First-principles data

According to HISS, ordered Nb2Te0.75Se0.25 (I4mm) (remark: doubtful: it includes the strain energy of another functional's geometry) has an energy of mixing from Nb2Se and Nb2Te in the P4/nmm structure of 1.420 meV/atom.